DFT results

Formula & Symmetry & Functional & Lowest optical phonon at the zone centre (negative if imaginary) [cm⁻¹] \\
\hline
chalcopyrite ZnGeAs2 & I-42d & LDA & 67.21 \\